Simulation summary

Crystal, Theory, Remark, Barrier height for holes going from the film to the substrate [eV], Barrier height for electrons going from the substrate to the film [eV]
tetragonal Ba4As2O(110) on monoclinic Ba2Bi2O5(10-1), r²SCAN+rVV10 with HSE06 band edges, -, 2.33, 0.734
cubic CrN(100) on cubic SiGe(110), r²SCAN+rVV10 with HSE06 band edges, -, -0.792, -0.182
tetragonal ScVO4(100) on tetragonal TlInTe2(110), r²SCAN+rVV10 with HSE06 band edges, -, -3.80, -0.577
Pa-3 MgTe2(110) on P-3m1 Er2O2Se(0001), r²SCAN+rVV10 with HSE06 band edges, 4f levels left out, -0.227, -1.46
Fm-3m CaF2(110) on P-4m2 HgCdTe2(100) [zincblende (110)], r²SCAN+rVV10 with HSE06 band edges, -, -4.81, 4.25
cubic K2SnCl6(111) on trigonal La2O2S(0001), r²SCAN+rVV10 with HSE06 band edges, -, -2.44, -2.83
P4/nmm WO3(001) on Pm-3m K3OI(100), r²SCAN+rVV10 with HSE06 band edges, -, -1.71, -2.40
Pm-3m SrZrO3(100) on I4/mmm Sr2TiO4(001), r²SCAN+rVV10 with HSE06 band edges, -, 0.398, 1.71
tetragonal ZnP2(001) on orthorhombic LiC(011), r²SCAN+rVV10 with HSE06 band edges, -, 2.68, 0.162
tetragonal Cu2ZnSiTe4(110) on cubic Cu2O(110), r²SCAN+rVV10 with HSE06 band edges, -, 0.0630, -1.01
F-43m GaAs(110) on Cmcm Sr2Ta2O7(010), r²SCAN+rVV10 with HSE06 band edges, -, 3.90, 0.851
orthorhombic KCuO2(110) on SiC(111)B [F-43m], r²SCAN+rVV10 with HSE06 band edges, -, -1.66, -0.944